DFT results

Calculations on La at the Hf position in Co2 Hf1 Si2 (space group I4/mmm, no. 139) (1 in 5) with r²SCAN yield a substitution energy E_sub of 0.99 eV.
With r²SCAN-L, we obtain for Pb at the Se position (site 2 of 3) in Hf1 Se3 (space group P21/m, no. 11) (1 in 24) (remark: doubtful: it includes the strain energy of another functional's geometry) a substitution energy E_sub of 0.21 eV.